{"compound": "gas-phase dissociation Rh(hfac)(CO)2⁻ → Rh(CO)2 + hfac⁻", "system": "hfac: hexafluoroacetylacetonato", "method": "ωB97M-V//ωB97X-D3(BJ)", "remark": "not checked against measurements", "D(0 K) [eV]": 2.12}
{"compound": "gas-phase dissociation AlCl2(OSiMe3)⁻ → AlCl(OSiMe3)⁻ + Cl", "method": "ωB97M-V//ωB97X-D3(BJ)", "remark": "not checked against measurements", "D(0 K) [eV]": 3.87}
{"compound": "the gas-phase dissociation AlH(NHtBu)⁻ → AlH⁻ + NHtBu", "method": "ωB97M-V//ωB97X-D3(BJ)", "remark": "not checked against measurements", "D(0 K) [eV]": 3.69}
{"compound": "gas-phase dissociation GeCl(NMe2)⁻ → GeCl + NMe2⁻", "method": "ωB97M-V//ωB97X-D3(BJ)", "remark": "not checked against measurements", "D(0 K) [eV]": 3.35}
{"compound": "gas-phase dissociation Hf(NH2)(NMe2)2⁻ → Hf(NMe2)2⁻ + NH2", "method": "ωB97M-V//ωB97X-D3(BJ)", "remark": "not checked against measurements", "D(0 K) [eV]": 4.47}
{"compound": "gas-phase dissociation Mo(NCMe)⁺ (rearranged) → Mo + MeCN⁺", "system": "NCMe: acetonitrile", "method": "ωB97M-V//ωB97X-D3(BJ)", "remark": "not checked against measurements", "D(0 K) [eV]": 7.04}
{"compound": "gas-phase dissociation Me2SO2⁺ → CH3SO2⁺ + CH3", "system": "parent molecule: dimethyl sulfone", "method": "ωB97M-V//ωB97X-D3(BJ)", "remark": "not checked against measurements", "D(0 K) [eV]": 1.26}
{"compound": "gas-phase dissociation GaMe(nPr)⁻ → Ga(nPr) + CH3⁻", "method": "ωB97M-V//ωB97X-D3(BJ)", "remark": "not checked against measurements", "D(0 K) [eV]": 2.41}
{"compound": "gas-phase elimination of atomic chlorine from GeClI⁺ yielding GeI⁺", "method": "ωB97M-V//ωB97X-D3(BJ)", "remark": "not checked against measurements", "D(0 K) [eV]": 1.71}
{"compound": "gas-phase dissociation Ir(OAc)⁻ (rearranged) → Ir + OAc⁻", "method": "ωB97M-V//ωB97X-D3(BJ)", "remark": "not checked against measurements; a ground state's spin is unsure", "D(0 K) [eV]": 1.79}
{"compound": "the gas-phase dissociation MoOBr3⁺ → MoOBr2 + Br⁺", "method": "ωB97M-V//ωB97X-D3(BJ)", "remark": "not checked against measurements", "D(0 K) [eV]": 5.67}
{"compound": "removal of one neutral hydrogen atom from gaseous IrH₂Cl⁻ to leave IrHCl⁻", "method": "ωB97M-V//ωB97X-D3(BJ)", "remark": "not checked against measurements; includes a large, rough spin-orbit shift", "D(0 K) [eV]": 2.87}